(001) tetragonal Na3SbS4 surface, thickness t = 10.8 Å by DFT (PBEsol) => CBM depth below vacuum 4.14 eV